Simulation summary

Cs36TlBr39 (Pmm2) by r²SCAN+rVV10 → K0 14 GPa